Simulation summary

B on Si's site near the interface of pseudomorphic Si0.75Ge0.25 on Si(001) (3.4 Å into the Si0.75Ge0.25 from interface 1) was studied in TASK (remark: one site in one model; shallow levels aren't counted), where its stable charge state across the Si$_{0.75}$Ge$_{0.25}$ band gap equals -1 e.
The reaction HI(g) → I(surface) + 1/2 H2(g) on initially bare Au(100), after adsorbing 11.9 I per nm² (1.34 nm² cell) was studied in rev-vdW-DF2//r2SCAN+rVV10 (remark: r2SCAN+rVV10 missed its lab check; a lower structure may exist; a rebuilt layer, which a real surface needn't reach), where its coverage-averaged reaction energy, 0 → this coverage equals -0.74 eV.
Within rev-vdW-DF2//r2SCAN+rVV10, the ligand transfer F* + Si(CH3)4 → CH3* + SiF(CH3)3, which hands CH3 to a top Ga atom (originally bonded to 3 N and 3 F) on 3/4-ML F-covered GaN(0001) (ML = one F per top Ga) (1.40 nm² cell) (remark: not checked against measurements; the polar slab has an unscreened field) is found to have an E$_{ads}$ before reaction (negative = bound) of -0.76 eV and an energy of the adsorbed product state with respect to the separated reactants of -1.33 eV.
Within harmonic transition-state theory on rev-vdW-DF2, the reaction Ru(C6H6)(chd)* → Ru(chd)* + C6H6* on Al-terminated RuAl(100) precovered with 16.1 H per nm² (1.61 nm² cell, chd: 1,3-cyclohexadiene) (remark: this method missed its lab check on clean surfaces' barriers; any barrier to entering the layer is left out; DFT didn't follow the whole path; may be too fast, as any rise to the separated fragments isn't counted) is found to have a log10 of the probability of reaction per impinging gas molecule at 300 °C, provided the layer does not block it of -1.4.
tantalum at a Σ5 (001) twist grain boundary in face-centered cubic copper (1.56 solute atoms per nm²) was studied in RPBE (remark: the same calculation in r2SCAN missed its lab check), where its ΔE$_{seg}$ of the lowest-energy segregation site vs. the most stable bulk Cu site (negative = favourable) equals -0.35 eV.
Within G0W0@ωB97X-D3(BJ)//ωB97X-D3(BJ), gaseous Rh(CO)(PH3) (name: carbonyl(phosphine)rhodium) (remark: not checked against measurements) is found to have an IE of occupied level 13, numbered from the top with degenerate levels merged of 21.7 eV and an IE of occupied level 14, numbered from the top with degenerate levels merged of 34.6 eV.
Within r2SCAN+rVV10, one He atom in amorphous CaMgSi2O6 (at one cell's lowest site, centred 2.6 Å from the nearest atom of the undisturbed glass, closest contact He to O 2.63 Å, at rest) (remark: a learned potential made the glass) is found to have a maximum guest harmonic frequency in the frozen-host approximation of 310 cm⁻¹, a harmonic vibrational frequency of the guest's 2nd highest mode with the glass atoms frozen of 220 cm⁻¹ and a 3rd highest harmonic normal-mode frequency of the gas species with the glass network fixed of 210 cm⁻¹.
The band of the symmetric C-H stretch of CH3 bonded to C (one mode per cell) at the reacting site after the step O-H* + Ru(EtCp)(dmpd) → O-Ru(EtCp)* + Hdmpd (dmpd = 2,4-dimethylpentadienyl) on hydroxylated monoclinic HfO2(-111), with 2.3 terminal OH and 2.3 bridging OH per nm² (1.3 nm² cell) was studied in r2SCAN+rVV10 (remark: such values missed their lab check in r2SCAN+rVV10; the product may have lower forms), where its harmonic wavenumber equals 3009 cm⁻¹, its anharmonic frequency (Morse estimate) equals 2883 cm⁻¹ and its harmonic wavenumber after deuteration (H → D) equals 2164 cm⁻¹.